Computed values

Task: estimate the PBEsol on rescaled r2SCAN geometries result for a free-standing 0.42 nm diameter [111] nanowire of CoSi (space group P213) (10 atoms per repeat, as Co5Si5) (remark: not checked against measurements; partly reconstructed from the ideal cut).
Answer: excess energy over the bulk crystal (0 K) 1.764 eV/atom and excess energy per nominal surface area (0 K) 2.82 J/m²

Task: estimate the PBEsol on rescaled r2SCAN geometries result for a free-standing 0.44 nm diameter [2-1-10] nanowire of Ru (space group P63/mmc) (3 atoms per repeat) (remark: not checked against measurements).
Answer: excess energy over the bulk crystal (0 K) 2.892 eV/atom and excess energy per nominal surface area (0 K) 3.78 J/m²

Q: What does RPBE on rescaled r2SCAN geometries give for a self-supporting film (orientation (111), thickness 3.1 nm) of Au (space group Fm3̄m, no. 225) (13 monolayers) (remark: not checked against measurements)?
A: The excess energy over the bulk crystal (0 K) is 0.037 eV/atom and the excess energy per nominal surface area (0 K) is 0.51 J/m².

Task: estimate the PBEsol result for a self-supporting film (orientation (110), thickness 3.99 nm) of intermetallic CoAl (space group Pm3̄m, no. 221) (20 monolayers) (remark: not checked against measurements).
Answer: excess energy over the bulk crystal (0 K) 0.084 eV/atom and excess energy per nominal surface area (0 K) 2.40 J/m²

Task: estimate the r2SCAN result for a freestanding nanowire (growth direction [110], diameter 0.75 nm) of TiN (titanium nitride) (space group Fm3̄m, no. 225) (14-atom Ti₇N₇ repeat unit) (remark: not checked against measurements; magnetic here, unlike the bulk, perhaps spuriously).
Answer: excess energy over the bulk crystal (0 K) 0.892 eV/atom and excess energy per nominal surface area (0 K) 2.83 J/m²

Task: estimate the PBEsol on rescaled r2SCAN geometries result for a free-standing 1.24 nm diameter [110] nanowire of Ir (space group Fm-3m) (23 atoms per repeat) (remark: not checked against measurements).
Answer: excess energy over the bulk crystal (0 K) 0.902 eV/atom and excess energy per nominal surface area (0 K) 3.16 J/m²

Task: estimate the RPBE on rescaled r2SCAN geometries result for a self-supporting film (orientation (010), thickness 1.34 nm) of NiSi (nickel silicide) (space group Pnma, no. 62) (8 monolayers) (remark: not checked against measurements).
Answer: excess energy over the bulk crystal (0 K) 0.188 eV/atom and excess energy per nominal surface area (0 K) 1.64 J/m²

Task: estimate the PBEsol on rescaled r2SCAN geometries result for a free-standing 0.61 nm thick (100) film of Al3Sc (space group Pm-3m) (3 atomic layers, both faces Al-terminated) (remark: not checked against measurements).
Answer: excess energy over the bulk crystal (0 K, surplus atoms referred to Al metal) 0.489 eV/atom and excess energy per nominal surface area (0 K, surplus atoms referred to Al metal) 1.42 J/m²

Q: What does RPBE on rescaled r2SCAN geometries give for a self-supporting film (orientation (110), thickness 4.05 nm) of intermetallic NiAl (space group Pm3̄m, no. 221) (20 monolayers) (remark: not checked against measurements)?
A: The excess energy over the bulk crystal (0 K) is 0.054 eV/atom and the excess energy per nominal surface area (0 K) is 1.44 J/m².

Task: estimate the PBEsol on rescaled r2SCAN geometries result for a freestanding nanowire (growth direction [111], diameter 0.59 nm) of Al (space group Fm3̄m, no. 225) (periodic cell containing 12 atoms) (remark: not checked against measurements; partly reconstructed from the ideal cut).
Answer: excess energy over the bulk crystal (0 K) 0.811 eV/atom and excess energy per nominal surface area (0 K) 1.20 J/m²

Task: estimate the r2SCAN result for a freestanding nanowire (growth direction [101̄0], diameter 0.95 nm) of Os (space group P6₃/mmc, no. 194) (periodic cell containing 24 atoms) (remark: not checked against measurements; magnetic here, unlike the bulk, perhaps spuriously).
Answer: excess energy over the bulk crystal (0 K) 1.479 eV/atom and excess energy per nominal surface area (0 K) 4.01 J/m²

Task: estimate the PBEsol on rescaled r2SCAN geometries result for a free-standing 0.99 nm thick (001) film of Ru2Si (space group Pnma) (16 atomic layers, both faces Si-terminated and cut 0.24 Å above the next Ru layer) (remark: not checked against measurements).
Answer: excess energy over the bulk crystal (0 K, surplus atoms referred to diamond Si) 0.337 eV/atom and excess energy per nominal surface area (0 K, surplus atoms referred to diamond Si) 2.06 J/m²